We ran r2SCAN+rVV10 on hydroxylated α-quartz SiO<sub>2</sub>(0001) (9.7 geminal silanols/nm²) after adsorption of 5.6 HF/nm² (in-plane supercell area: 1.44 nm2) and found that its E<sub>VBM</sub> − E<sub>vac</sub> of the slab is -8.09 eV and its LUMO energy of the slab with respect to the vacuum level is -1.85 eV.
When initially bare Si(111), with adatoms and rest atoms (2×2), after adsorbing 10.4 H per nm² (1.53 nm² cell) is calculated with HSE06//r2SCAN+rVV10 (remark: a rebuilt layer, which a real surface needn't reach; r2SCAN+rVV10 missed its lab check on level shifts), the E<sub>VBM</sub> − E<sub>vac</sub> of the slab is -5.15 eV and the LUMO energy of the slab with respect to the vacuum level is -3.46 eV.
When aminated monoclinic HfO2(001), with 3.8 bridging NH2 and 3.8 bridging OH per nm², after replacing 0.9 NH2 per nm² by Br (in-plane supercell area: 1.05 nm2) is calculated with r2SCAN+rVV10 (remark: a rebuilt layer, which a real surface needn't reach; the starting surface has a lower form), the E<sub>VBM</sub> − E<sub>vac</sub> of the slab is -5.68 eV and the LUMO energy of the slab with respect to the vacuum level is -1.50 eV.